DFT results

HSE run on wurtzite gallium(III) nitride (P6_3mc), Fe on the Ga site paired with Li on the Ga site (Fe_Ga–Li_Ga), charge -2, spin 5/2, about Cs symmetry, nucleus: Ga with 4 N at 1.88 to 1.99 Å, 3.14 Å from the atom with the most spin, mean of 2 alike (remark: the isotropic part lacks core polarization) finished: principal ⁶⁹Ga hyperfine value (smallest in size) = 14.0 MHz, principal ⁶⁹Ga hyperfine value (middle in size) = 14.8 MHz, principal ⁶⁹Ga hyperfine value (largest in size) = 18.7 MHz